DFT results

Formula	System	Theory	Work function [eV]
YNi2Sb2	(100)-oriented slab, roughly 9 angstroms thick, using the ordered phase's crystallographic axes, outermost nickel atoms replaced by copper	r2SCAN	4.3
L12 NbRu3(311) surface	d_slab = 7.0 Å	HSE06	4.2